First-principles data

| Crystal | Space group | System | Method | Result | measured |
|---|---|---|---|---|---|
| monoclinic Re₃KO₂N₄ | Cm, #8 | - | r²SCAN+rVV10 | mass density 8.11 g cm⁻³; formation energy with respect to competing phases 28 meV atom⁻¹; cohesive energy E_c 5.71 eV atom⁻¹ | - |
| orthorhombic ThLaTe₂Cl₃ | Cmcm, #63 | - | HSE06 with spin-orbit coupling | calculated VBM–CBM gap 0.9 eV | - |
| hexagonal Ni₂AsSe | P6̄m2, #187 | - | r2SCAN meta-GGA | net spin moment 0.0 μB/atom | - |
| Al4CO4 | Cc | - | the Wannier-Mott model (on r²SCAN's masses and permittivity) | Wannier-Mott exciton binding energy 0.414 eV; exciton radius in the hydrogenic Wannier-Mott model 5.3 Å | - |
| orthorhombic SnPd₂ | Pnma, #62 | - | r2SCAN meta-GGA | average volume per atom 17 Å³ per atom | - |
| triclinic Ta₂Hf₃Mg₂O₁₃ | P1, #1 | no spin | GGA-PBE | formation energy per atom -3.1 eV atom⁻¹ | - |
| tetragonal CdZr₃ | I4/mmm, #139 | - | GGA-PBEsol | formation energy per atom -0.1 eV atom⁻¹ | - |
| monoclinic lanthanum chromate(V) | P2₁/c, #14 | - | r2SCAN meta-GGA | formation energy per atom -2.8 eV atom⁻¹ | - |
| hexagonal IrSr₂Si₃ | P6/mmm, #191 | - | r2SCAN meta-GGA | net spin moment 0.0 μB/atom | - |
| tetragonal Eu₃SiO₅ | I4/mcm, #140 | - | r2SCAN meta-GGA | bulk modulus K 100 GPa | - |
| orthorhombic MnI₂·2H₂O | Immm, #71 | - | r²SCAN+rVV10 | formation energy per atom -1.0 eV atom⁻¹ | MnI2(H2O)2 (phase not stated): formation enthalpy = -201.4 kcal/mol (298 K) |
| monoclinic VRbS₂ | C2/c, #15 | - | r²SCAN+rVV10 | largest site-resolved magnetic moment 1.40 μB; saturation magnetic polarisation J_s 0.00 T; energetic preference for ferromagnetism over the lowest-lying alternative ordering -23 meV per magnetic atom | - |